DFT results

According to harmonic transition-state theory on optB88-vdW//rev-vdW-DF2, the surface reaction SiF3I* → SiF3* + I* on the Si-terminated IrSi(011) surface (axes b < a < c) (remark: the same calculation in rev-vdW-DF2 missed its lab check on barriers) has a log10 of the forward rate constant in s⁻¹ (200 °C) of 7.5, a log10 of the forward rate constant in s⁻¹ (300 °C) of 8.3, a log10 of the forward rate constant in s⁻¹ (400 °C) of 8.9, a log10 of the backward rate constant in s⁻¹ (300 °C, per site at unit coverages) of -5.5 and a log10 of the reaction probability per collision from the gas (300 °C) of -3.8. According to harmonic transition-state theory on r²SCAN+rVV10//rev-vdW-DF2, the reaction AlBr* → Al* + Br* on Al-terminated γ-TiAl(110) (remark: the same calculation in rev-vdW-DF2 missed its lab check on barriers; the slab's lower magnetic state isn't used) has a log10 of the forward rate constant in s⁻¹ (200 °C) of 1.4, a log10 of the forward rate constant in s⁻¹ (300 °C) of 3.3, a log10 of the forward rate constant in s⁻¹ (400 °C) of 4.7, a log10 of the backward rate constant in s⁻¹ (300 °C, per site at unit coverages) of 11.3 and a log10 of the reaction probability per collision from the gas (300 °C) of 0.0. According to harmonic transition-state theory on r²SCAN+rVV10//rev-vdW-DF2, the reaction CCCC* → CCC* + C* on Mo(110) (remark: the same calculation in rev-vdW-DF2 missed its lab check on barriers) has a log10 of the forward rate constant in s⁻¹ (200 °C) of -2.2, a log10 of the forward rate constant in s⁻¹ (300 °C) of 0.5, a log10 of the forward rate constant in s⁻¹ (400 °C) of 2.4 and a log10 of the backward rate constant in s⁻¹ (300 °C, per site at unit coverages) of -0.3. At the harmonic transition-state theory on rev-vdW-DF2 level, dissociation of adsorbed SiC into C* and Si* on Rh(111) (remark: this method missed its lab check on barriers) shows a log10 of the forward rate constant in s⁻¹ (200 °C) of 10.4, a log10 of the forward rate constant in s⁻¹ (300 °C) of 10.8, a log10 of the forward rate constant in s⁻¹ (400 °C) of 11.0 and a log10 of the backward rate constant in s⁻¹ (300 °C, per site at unit coverages) of 7.1. According to harmonic transition-state theory on r²SCAN+rVV10//rev-vdW-DF2, the reaction CH3NH* → CH3* + NH* on Si-terminated hexagonal MoSi2(10-11) (remark: the same calculation in rev-vdW-DF2 missed its lab check on barriers) has a log10 of the forward rate constant in s⁻¹ (200 °C) of -11.8, a log10 of the forward rate constant in s⁻¹ (300 °C) of -7.3, a log10 of the forward rate constant in s⁻¹ (400 °C) of -4.1 and a log10 of the backward rate constant in s⁻¹ (300 °C, per site at unit coverages) of -11.9. At the harmonic transition-state theory on r²SCAN+rVV10//rev-vdW-DF2 level, the reaction Ru(EtCp)2* → Ru(cyclo[C(CHCH3)CHCHCHCH])(EtCp)* + H* on Ru(0001) precovered with 3.8 NH per nm² (1.59 nm² cell) (remark: the same calculation in rev-vdW-DF2 missed its lab check on clean surfaces' barriers; may be too fast, as any rise to the separated fragments isn't counted) shows a log10 of the forward rate constant in s⁻¹ (200 °C) of 7.5, a log10 of the forward rate constant in s⁻¹ (300 °C) of 8.5 and a log10 of the forward rate constant in s⁻¹ (400 °C) of 9.1. According to harmonic transition-state theory on r²SCAN+rVV10//rev-vdW-DF2, *CH3CHCHC → *CH2CHCHC + *H on the Al/Ir-terminated IrAl(110) facet (remark: the same calculation in rev-vdW-DF2 missed its lab check on barriers) has a log10 of the forward rate constant in s⁻¹ (200 °C) of 7.2, a log10 of the forward rate constant in s⁻¹ (300 °C) of 8.3, a log10 of the forward rate constant in s⁻¹ (400 °C) of 9.0 and a log10 of the backward rate constant in s⁻¹ (300 °C, per site at unit coverages) of 3.0. According to harmonic transition-state theory on rev-vdW-DF2, *CNH → *CN + *H on the Al/Ni-terminated NiAl(110) facet (remark: this method missed its lab check on barriers) has a log10 of the forward rate constant in s⁻¹ (200 °C) of 4.9, a log10 of the forward rate constant in s⁻¹ (300 °C) of 6.4, a log10 of the forward rate constant in s⁻¹ (400 °C) of 7.5 and a log10 of the backward rate constant in s⁻¹ (300 °C, per site at unit coverages) of 4.1. According to harmonic transition-state theory on RPBE//rev-vdW-DF2, CHC(ads) → CH(ads) + C(ads) on mixed-terminated (Co/Si) CoSi2(110) has a log10 of the forward rate constant in s⁻¹ (200 °C) of -5.7, a log10 of the forward rate constant in s⁻¹ (300 °C) of -2.5, a log10 of the forward rate constant in s⁻¹ (400 °C) of -0.2 and a log10 of the backward rate constant in s⁻¹ (300 °C, per site at unit coverages) of -1.5. According to harmonic transition-state theory on optB88-vdW//rev-vdW-DF2, TaF* + NH* formation from Ta(NH)F* on the (10-11) plane of ε-TaN with a terminating N layer (remark: the same calculation in rev-vdW-DF2 missed its lab check on barriers; the saddle has no imaginary mode on a rigid slab) has a log10 of the forward rate constant in s⁻¹ (200 °C) of 4.8, a log10 of the forward rate constant in s⁻¹ (300 °C) of 6.1, a log10 of the forward rate constant in s⁻¹ (400 °C) of 7.1 and a log10 of the backward rate constant in s⁻¹ (300 °C, per site at unit coverages) of 7.9. At the harmonic transition-state theory on optB88-vdW//rev-vdW-DF2 level, the surface step CH2C(O)CHNCH2O* + O* → CH2C(O)CHNCHO* + OH* on the (111) face of copper (remark: the same calculation in rev-vdW-DF2 missed its lab check on barriers) shows a log10 of the forward rate constant in s⁻¹ (200 °C, per site at unit coverages) of 5.3, a log10 of the forward rate constant in s⁻¹ (300 °C, per site at unit coverages) of 6.7, a log10 of the forward rate constant in s⁻¹ (400 °C, per site at unit coverages) of 7.7 and a log10 of the backward rate constant in s⁻¹ (300 °C, per site at unit coverages) of 1.5. At the harmonic transition-state theory on RPBE//rev-vdW-DF2 level, Si(CH3)2(OC(CF3)(CHC(CF3)(O)))* dissociation to CH3* + Si(CH3)(OC(CF3)(CHC(CF3)(O)))* on the (111) facet of iridium shows a log10 of the forward rate constant in s⁻¹ (200 °C) of 6.8, a log10 of the forward rate constant in s⁻¹ (300 °C) of 7.7, a log10 of the forward rate constant in s⁻¹ (400 °C) of 8.4 and a log10 of the backward rate constant in s⁻¹ (300 °C, per site at unit coverages) of 4.9. According to harmonic transition-state theory on optB88-vdW//rev-vdW-DF2, *CH3CCH → *CH2CCH + *H on the Al/Sc-terminated Al3Sc(111) facet (remark: the same calculation in rev-vdW-DF2 missed its lab check on barriers) has a log10 of the forward rate constant in s⁻¹ (200 °C) of 3.0, a log10 of the forward rate constant in s⁻¹ (300 °C) of 4.6, a log10 of the forward rate constant in s⁻¹ (400 °C) of 5.8, a log10 of the backward rate constant in s⁻¹ (300 °C, per site at unit coverages) of 6.6 and a log10 of the reaction probability per collision from the gas (300 °C) of 0.0. According to harmonic transition-state theory on optB88-vdW//rev-vdW-DF2, Si2H6(ads) → 2 SiH3(ads) on NbSi2(10-12) with Si termination (remark: the same calculation in rev-vdW-DF2 missed its lab check on barriers; it probably has a faster way to split; the saddle is mainly another motion than the bond's breaking) has a log10 of the forward rate constant in s⁻¹ (200 °C) of 9.4, a log10 of the forward rate constant in s⁻¹ (300 °C) of 9.9, a log10 of the forward rate constant in s⁻¹ (400 °C) of 10.3, a log10 of the backward rate constant in s⁻¹ (300 °C, per site at unit coverages) of 2.2 and a log10 of the reaction probability per collision from the gas (300 °C) of -0.1. According to harmonic transition-state theory on rev-vdW-DF2, AlH(CH3)2F_ads → AlH(CH3)2_ads + F_ads on aluminum-terminated RuAl(100) (remark: this method missed its lab check on barriers) has a log10 of the forward rate constant in s⁻¹ (200 °C) of 7.4, a log10 of the forward rate constant in s⁻¹ (300 °C) of 8.3, a log10 of the forward rate constant in s⁻¹ (400 °C) of 9.0 and a log10 of the backward rate constant in s⁻¹ (300 °C, per site at unit coverages) of 10.3. At the harmonic transition-state theory on optB88-vdW//rev-vdW-DF2 level, the reaction SiH2* → SiH* + H* on Si-terminated ZrSi2(021) (axes c < a < b) (remark: the same calculation in rev-vdW-DF2 missed its lab check on barriers) shows a log10 of the forward rate constant in s⁻¹ (200 °C) of 10.6, a log10 of the forward rate constant in s⁻¹ (300 °C) of 11.0, a log10 of the forward rate constant in s⁻¹ (400 °C) of 11.4 and a log10 of the backward rate constant in s⁻¹ (300 °C, per site at unit coverages) of 6.6. According to harmonic transition-state theory on rev-vdW-DF2, the reaction TaI2* + H* → TaI* + HI* on Si-terminated TaSi2(10-12) (remark: this method missed its lab check on barriers; the surface itself rearranges) has a log10 of the forward rate constant in s⁻¹ (200 °C, per site at unit coverages) of -3.8, a log10 of the forward rate constant in s⁻¹ (300 °C, per site at unit coverages) of -0.8 and a log10 of the forward rate constant in s⁻¹ (400 °C, per site at unit coverages) of 1.3. According to harmonic transition-state theory on r²SCAN+rVV10//rev-vdW-DF2, the reaction CH3N(C)CH2CH(CH2)O* → CH3N(C)CH2CHCH2* + O* on Ni(111) (remark: the same calculation in rev-vdW-DF2 missed its lab check on barriers) has a log10 of the forward rate constant in s⁻¹ (200 °C) of 7.8, a log10 of the forward rate constant in s⁻¹ (300 °C) of 8.8, a log10 of the forward rate constant in s⁻¹ (400 °C) of 9.5 and a log10 of the backward rate constant in s⁻¹ (300 °C, per site at unit coverages) of 2.6. At the harmonic transition-state theory on rev-vdW-DF2 level, Al(CH3)2* + RhCl(CO)2* → Al(CH3)2Cl* + Rh(CO)2* on RhAl(110) (Al/Rh termination) (remark: this method missed its lab check on barriers) shows a log10 of the forward rate constant in s⁻¹ (200 °C, per site at unit coverages) of 11.5, a log10 of the forward rate constant in s⁻¹ (300 °C, per site at unit coverages) of 12.0, a log10 of the forward rate constant in s⁻¹ (400 °C, per site at unit coverages) of 12.4 and a log10 of the backward rate constant in s⁻¹ (300 °C, per site at unit coverages) of 5.2. At the harmonic transition-state theory on rev-vdW-DF2 level, the dissociation of cyclo[C(CH)CCHCHCH]* into cyclo[C(CH)CCCHCH]* and H* on the Si-terminated PtSi(011) surface (axes b < a < c) (remark: this method missed its lab check on barriers) shows a log10 of the forward rate constant in s⁻¹ (200 °C) of -7.6, a log10 of the forward rate constant in s⁻¹ (300 °C) of -4.1, a log10 of the forward rate constant in s⁻¹ (400 °C) of -1.6 and a log10 of the backward rate constant in s⁻¹ (300 °C, per site at unit coverages) of -0.2. At the harmonic transition-state theory on r²SCAN+rVV10//rev-vdW-DF2 level, the dissociation of adsorbed TiF into adsorbed Ti and adsorbed F on the Si-terminated (111) surface of C54 TiSi2 (remark: the same calculation in rev-vdW-DF2 missed its lab check on barriers) shows a log10 of the forward rate constant in s⁻¹ (200 °C) of 1.8, a log10 of the forward rate constant in s⁻¹ (300 °C) of 3.6, a log10 of the forward rate constant in s⁻¹ (400 °C) of 4.9 and a log10 of the backward rate constant in s⁻¹ (300 °C, per site at unit coverages) of 12.3. According to harmonic transition-state theory on RPBE//rev-vdW-DF2, the Al–CH3 scission step Al[MeC(NMe)2](CH3)* → Al[MeC(NMe)2]* + CH3* on CoAl(110) (Al/Co-terminated) (Me-amd: N,N'-dimethylacetamidinate) has a log10 of the forward rate constant in s⁻¹ (200 °C) of 13.0, a log10 of the forward rate constant in s⁻¹ (300 °C) of 13.1, a log10 of the forward rate constant in s⁻¹ (400 °C) of 13.1 and a log10 of the backward rate constant in s⁻¹ (300 °C, per site at unit coverages) of 6.5. According to harmonic transition-state theory on RPBE//rev-vdW-DF2, the bond scission step SiH4* → SiH3* + H* on the Co/Si-terminated (100) facet of CoSi at an initial coverage of 8.5 Cl* per nm² (cell cross-section 1.17 nm^2) (remark: the surface itself rearranges; the reactant is unbound in this method, so this means little) has a log10 of the forward rate constant in s⁻¹ (200 °C) of -6.9, a log10 of the forward rate constant in s⁻¹ (300 °C) of -3.9 and a log10 of the forward rate constant in s⁻¹ (400 °C) of -1.8.